Computed values

Compound, System, Functional, Remark, Result
reaction Ru(Me-amd)2(CO)2* → Ru(Me-amd)(CO)2* + Me-amd* on Ru(0001) precovered with 1.9 Me-amd per nm², "1.59 nm² cell, Me-amd: N,N'-dimethylacetamidinate", RPBE//rev-vdW-DF2, "the reactant is unbound in this method, so this means little", energy barrier for the surface reaction from the adsorbed initial state 0.55 eV
formation of CH2CH2OH* and H* from CH3CH2OH* on the Ir(111) slab with Cp preadsorbed at a surface density of 1.9 nm⁻², 1.61 nm² cell, r2SCAN+rVV10//rev-vdW-DF2, the same calculation in rev-vdW-DF2 missed its lab check on clean surfaces' barriers; the layer has a lower arrangement that the search missed, energy barrier for the surface reaction from the adsorbed initial state 0.75 eV; reverse activation barrier from the separately adsorbed products 1.03 eV